Compound & Symmetry & Theory & V/N [Å^3/atom] \\
\hline
tetragonal Be3P2 & I41/amd, no. 141 & r2SCAN & 13.2 \\
tetragonal Y3BiO6 & I41/acd, no. 142 & r2SCAN+rVV10 & 14.9 \\